DFT results

Calculations on polar orthorhombic (Pca21) ZrO2 with Ca on 3.12% of the cation sites and compensating vacancies on 1.56% of the O sites ((001) film at +2% biaxial strain, one quasi-random Zr31CaO63 cell, uniform polarization reversal through the tetragonal structure) with r2SCAN+rVV10 (remark: the tetragonal structure is no minimum here, so the path may pass by others) yield a VTS per cation of 35.08 Å^3 and a calculated electronic band gap (at the transition state) of 4.2 eV.

With r2SCAN+rVV10, we obtain for charge-compensated Gd-doped tetragonal ZrO2 (P42/nmc) with Gd on 6.25% of cation sites and vacancies on 1.56% of O sites (Zr30Gd2O63 SQS supercell, one configuration, matched to the polar phase's (111) plane at +1% biaxial strain, own lowest-energy orientation) a cell volume normalized per cation site of 34.25 Å^3 and a mean in-plane stress (tensile positive) of 2.5 GPa.

Calculations on wurtzite AlN containing 33.3 at.% indium relative to total cations ((0001) growth plane, 0% biaxial strain, disorder represented by a single quasi-random Al32In16N48 supercell) with r2SCAN+rVV10 yield a cell volume normalized per cation site of 23.78 Å^3, a ratio of the c to the a lattice parameter of 1.612, a ⟨u⟩ of 0.3797 and a mean in-plane stress (tensile positive) of 0.0 GPa.

With r2SCAN+rVV10, we obtain for polar o-Hf0.5Zr0.5O2 co-doped on the cation sublattice with Ca (6.25%) and W (6.25%) (stress-free boundary conditions, one quasirandom Hf14Zr14Ca2W2O64 simulation cell, whole-cell polarization switching that swaps polar and spacer layers) a VTS per cation of 33.85 Å^3 and a calculated electronic band gap (at the transition state) of 3.0 eV.

Calculations on Ga-doped polar orthorhombic Hf0.5Zr0.5O2 (Pca2₁) with Ga on 6.25% of cation sites and charge-compensating vacancies on 1.56% of O sites ((001) film under 0% biaxial strain, one quasirandom Hf15Zr15Ga2O63 supercell, lowest of the unconstrained polarization-reversal paths found, 32 f.u. reversed) with r2SCAN+rVV10 yield a VTS per cation of 33.43 Å^3 and a calculated electronic band gap (at the transition state) of 4.0 eV.

With r2SCAN+rVV10, we obtain for polar o-ZrO2 co-doped on the cation sublattice with Y (6.25%) and Ta (6.25%) (Zr28Y2Ta2O64 SQS supercell, one configuration, matched to the polar phase's (001) plane at 0% biaxial strain, own lowest-energy orientation) a cell volume normalized per cation site of 34.02 Å^3 and a mean in-plane stress (tensile positive) of 0.0 GPa.

With r2SCAN+rVV10, we obtain for wurtzite AlN containing 16.7 at.% scandium relative to total cations ((0001) growth plane, +1% biaxial strain, disorder represented by a single quasi-random Al40Sc8N48 supercell) a cell volume normalized per cation site of 22.11 Å^3, a ratio of the c to the a lattice parameter of 1.541, a ⟨u⟩ of 0.3913 and a mean in-plane stress (tensile positive) of 3.7 GPa.

With r2SCAN+rVV10, we obtain for Hf0.5Zr0.5O2:Ti (Pca2₁, Ti on 6.25% of cation sites) (ε = +1% (biaxial), (001) film, Hf15Zr15Ti2O64 SQS supercell, uniform P reversal, oxygen moving across the cation planes via a Pbcm structure) a VTS per cation of 32.75 Å^3 and a calculated electronic band gap (at the transition state) of 3.4 eV.

With r2SCAN+rVV10, we obtain for polar orthorhombic (Pca21) ZrO2 with Sc on 6.25% of the cation sites and Ta on 6.25% of the cation sites (stress-free, one quasi-random Zr28Sc2Ta2O64 cell, uniform polarization reversal with oxygen crossing the cation planes, through Pbcm) a VTS per cation of 32.82 Å^3 and a calculated electronic band gap (at the transition state) of 4.2 eV.

With r2SCAN+rVV10, we obtain for wurtzite GaN containing 8.33 at.% lanthanum relative to total cations ((0001) layer under equibiaxial strain of +2%, one Ga44La4N48 special quasi-random cell, domain-wall-free polarity inversion through the h-BN-like layered structure) a VTS per cation of 23.83 Å^3, a (c/a)_TS of 1.513 and a calculated electronic band gap (at the transition state) of 1.9 eV.

With r2SCAN+rVV10, we obtain for non-polar orthorhombic (Pbcn) HfO2 with Sn on 6.25% of the cation sites and uncompensated vacancies on 1.56% of the O sites (stress-free, one quasi-random Hf30Sn2O63 cell) a cell volume normalized per cation site of 36.32 Å^3.

With r2SCAN+rVV10, we obtain for Sm-doped polar orthorhombic HfO2 (Pca2₁) with Sm on 6.25% of cation sites and charge-compensating vacancies on 1.56% of O sites (stress-free boundary conditions, one quasirandom Hf30Sm2O63 simulation cell, whole-cell polarization switching that swaps polar and spacer layers) (remark: another path to the same state is lower; 4f levels left out) a VTS per cation of 35.56 Å^3 and a calculated electronic band gap (at the transition state) of 4.0 eV.